First-principles data

We ran r2SCAN meta-GGA on C substituting for N (C(N)) (next to 3 Mg, 2 Ta and 1 Ti) in TiTa3Mg4N8 (space group R-3m) (1-in-16 replacement) and found that its a is 6.105 Å, its lattice parameter c is 15.34 Å, its average distance from the dopant site to its 6 nearest neighbors is 2.170 Å and its atomic volume change ΔΩ/Ω0 is 0.765 %.
When a neutral interstitial Li atom (Li(i)) in AlNaP2S6 (space group Fdd2) (40-atom simulation cell) is calculated with HSE06 hybrid DFT, the calculated widest gap in the density of states around EF is 3.450 eV and the calculated HOMO-LUMO gap is 0.000 eV.
When InSe (space group Cm) is calculated with r2SCAN+D3(BJ), the volume per atom is 29.6 Å^3/atom.
We ran r2SCAN meta-GGA on WRh2O6(001) surface (space group P42/mnm) (thickness t = 4.5 Å) and found that its electronic density of states near the Fermi level (within about 0.2 eV) is 0.420 states/eV per atom.
When NiPtCo2Fe2(10-10) surface (space group P-3m1) (thickness t = 7.0 Å) is calculated with DFT (PBEsol) (remark: doubtful: the cells may differ in a second way, such as a distortion that only some of them made, so their differences needn't come from the stated change), the electronic density of states near the Fermi level (within about 0.2 eV) is 0.922 states/eV per atom, the spin polarization P close to the Fermi level is -58.68 % and the largest single-site spin moment (m_max) is 2.825 μB.
We ran r2SCAN meta-GGA on a neutral Ta vacancy in LiTaIrAl (space group F-43m) (32-atom cell, from the pure elements) and found that its E_form is 3.02 eV.
When Cd3Mg2STe4(11-20) surface (space group R3m) (thickness t = 4.5 Å) is calculated with TM, the valence band maximum below the vacuum level is 5.73 eV.
We ran r2SCAN-L on Al4Ta2Sc (space group I4/mmm) and found that its electronic density of states near the Fermi level (within about 0.4 eV) is 0.461 states/eV per atom.